Calculated properties

Q: What does PBEsol give for MgZn2O3 (I-4m2) (-1% biaxial strain in the (100) plane)?
A: The energy relative to the unstrained structure is 1.712 meV/atom and the direction-averaged in-plane stress σ_ip (positive for tension) is -2.129 GPa.

Q: What does PET-OMAD-S (machine-learned potential) give for Bi2O2Se (I4/mmm) (+2.25% biaxial strain in the (001) plane)?
A: The energy relative to the unstrained structure is 13.90 meV/atom and the direction-averaged in-plane stress σ_ip (positive for tension) is 4.786 GPa.